DFT results

SrPdZnGe2 in I-4m2, no. 119, (100) slab, thickness t = 6.4 Å by r²SCAN+SOC → vacuum work function 3.83 eV
VIr2 in I41/amd, (001) surface, 5.8 Å film by r²SCAN+D3(BJ)-ATM → vacuum work function 5.10 eV
ZrMnPt2 in I4/mmm, no. 139, (100) slab, thickness t = 6.0 Å by PBEsol → vacuum work function 4.38 eV
NbV2Ga2 in C2/m, no. 12, (001) slab, thickness t = 4.8 Å by r²SCAN → vacuum work function 3.24 eV